Calculated properties

We ran hybrid DFT (HSE06) on Cd(Ge) in diamond-cubic germanium (at the measured lattice, charge -1, spin 1/2, about Cs symmetry, nucleus: Ge with 3 Ge at 2.42 to 2.43 Å and 1 Cd at 2.58 Å, with the most spin) (remark: probably depends on the cell's size; sensitive to the k-mesh; the isotropic part lacks core polarization) and found that its isotropic ⁷³Ge hyperfine coupling a is -30.5 MHz and its axial ⁷³Ge hyperfine coupling b (A∥ = a + 2b) is -12.2 MHz.
When Ru on Ge's site in rutile GeO2 (P42/mnm) (charge 0, spin 1, about D2h symmetry, nucleus: Ge with 6 O at 1.86 to 1.91 Å, 3.46 Å from the atom with the most spin, mean of 4 alike) is calculated with DD-PBE0 on HSE06 geometries (remark: the isotropic part lacks core polarization), the isotropic ⁷³Ge hyperfine coupling a is -1.19 MHz and the axial ⁷³Ge hyperfine coupling b (A∥ = a + 2b) is -0.16 MHz.